tetragonal ZnI2 in P-4m2 | r²SCAN+rVV10 | enthalpy of formation: -0.7 eV per atom [experiment: ZnI2 (I41/acd): formation enthalpy = -208 kJ/mol (298 K)]